r2SCAN gives InAl3N3As (R3m) (+1.5% biaxial strain in the (0001) plane) a strain normal to the (0001) plane of -0.895 %. r2SCAN gives ScCu2GaO4 (P-3m1) (+1.5% biaxial strain in the (0001) plane) a strain normal to the (0001) plane of -0.719 %. r2SCAN predicts that MgZn2N2 (P-3m1) (+1% biaxial strain in the (0001) plane) has a strain normal to the (0001) plane of -0.895 %. r2SCAN predicts that In4GaP2Sb3 (R3m) (-1% biaxial strain in the (0001) plane) has a strain normal to the (0001) plane of 0.558 %. r2SCAN gives Sc2GaN3 (P-3m1) (-0.5% biaxial strain in the (0001) plane) a strain normal to the (0001) plane of 0.221 %. r2SCAN predicts that In4Al2PSb5 (P3m1) (-3% biaxial strain in the (0001) plane) has a strain normal to the (0001) plane of 1.548 %. r2SCAN predicts that La2Rh (R-3m) (-0.8% biaxial strain in the (0001) plane) has a strain normal to the (0001) plane of 1.658 %. r2SCAN predicts that Ba2Rh2Zn (R-3m) (-0.8% biaxial strain in the (0001) plane) has a strain normal to the (0001) plane of 0.100 %. r2SCAN predicts that rhodium (P63/mmc) (-2% biaxial strain in the (0001) plane) has a strain normal to the (0001) plane of 1.283 %. r2SCAN gives K4SeSO6 (P3m1) (-1% biaxial strain in the (0001) plane) a strain normal to the (0001) plane of 1.011 %. r2SCAN gives Ga2AlNP2 (P3m1) (+1% biaxial strain in the (0001) plane) a strain normal to the (0001) plane of -0.451 %. r2SCAN predicts that La2Rh3Ge (R-3m) (-3% biaxial strain in the (0001) plane) has a strain normal to the (0001) plane of 2.582 %. r2SCAN gives ordered Ba0.5Sr0.5F (R-3m) (+1.5% biaxial strain in the (0001) plane) a strain normal to the (0001) plane of -1.060 %. r2SCAN+rVV10 gives Ge6SSeTe4 (P3m1) (-1% biaxial strain in the (0001) plane) a strain normal to the (0001) plane of 1.257 %. r2SCAN predicts that Ga3AlN3P (R3m) (+1% biaxial strain in the (0001) plane) has a strain normal to the (0001) plane of -0.447 %. rev-vdW-DF2 predicts that As2SSe2 (R-3m) (-0.75% biaxial strain in the (0001) plane) has a strain normal to the (0001) plane of 0.786 %. r2SCAN+D3(BJ) gives TiSnS4 (P-3m1) (+0.75% biaxial strain in the (0001) plane) a strain normal to the (0001) plane of -0.515 %. r2SCAN gives MgCd2Hg2Te5 (R3m) (-1% biaxial strain in the (0001) plane) a strain normal to the (0001) plane of 0.813 %. r2SCAN predicts that dolomite-type BaB2SnO6 (-1.5% biaxial strain in the (0001) plane) has a strain normal to the (0001) plane of 2.318 %. r2SCAN gives LaHfNbO6 (P-31c) (+0.5% biaxial strain in the (0001) plane) a strain normal to the (0001) plane of -0.627 %. r2SCAN predicts that Al3B3As4Sb2 (P3m1) (-0.75% biaxial strain in the (0001) plane) has a strain normal to the (0001) plane of 0.285 %. r2SCAN predicts that Pb5SnS5Se (P3m1) (+3.6% biaxial strain in the (0001) plane) has a strain normal to the (0001) plane of -3.794 %. r2SCAN gives In2Al3N5 (R3m) (+2% biaxial strain in the (0001) plane) a strain normal to the (0001) plane of -0.911 %. r2SCAN gives AlZn3 (R-3m) (+3% biaxial strain in the (0001) plane) (remark: doubtful: the k-mesh, or the interpolation on it, may be too coarse) a strain normal to the (0001) plane of -3.864 %.